At the r²SCAN with the coupling to phonons level, IrAc3 in P-3m1, no. 164 shows a γ (r2SCAN) of 14.87 mJ/(mol K²). At the phonons alone in r²SCAN, at 300 K level, IrLaSb2 in P4/nmm, no. 129 shows a r2SCAN electron mean free path at 300 K of 6.4 nm. At the r2SCAN level, Nb4Sn2CH in P-3m1, no. 164 shows a net spin moment of 0.0 μ_B/atom. At the HSE06+D3 level, Rb2P2S6 in Immm, no. 71 shows a net spin moment of 0.0 μ_B/atom.